Simulation summary

## amorphous InGaZnO4 quenched at 270 K/ps, Zn atom (bonded to 4 O; 2.55 Å from the defect) at an O vacancy holding two H (charge +2; as one H on metal and a hydroxyl; the missing O was bonded to 2 In, 1 Ga and 1 Zn; nearest metals Ga at 1.7 Å, Zn at 2.2 Å, In at 2.3 Å, In at 2.3 Å and In at 3.7 Å)
HSE06 on r2SCAN geometries results
remark: such values missed their lab check; a learned potential made the glass
C_Q (e²qQ/h) of ⁶⁷Zn: -38.3 MHz